Q: What does r2SCAN+SOC give for Pd8TeS in P-4?
A: The near-Fermi-level density of states (DOS, window half-width ≈ 0.2 eV) is 0.459 states/eV per atom.

Q: What does r2SCAN meta-GGA give for LaCuZnGa2 in I-4m2?
A: The near-Fermi-level density of states (DOS, window half-width ≈ 0.2 eV) is 0.372 states/eV per atom, the direction-averaged ω_p is 5.532 eV, the intraband plasma energy for polarisation parallel to the basal plane is 5.295 eV, the unscreened plasma frequency along c is 5.977 eV, the direction-averaged resistivity scaling figure of merit (ρ_0λ) is 13.16 10⁻¹⁶ Ω m² and the ρλ figure of merit for basal-plane transport is 14.22 10⁻¹⁶ Ω m².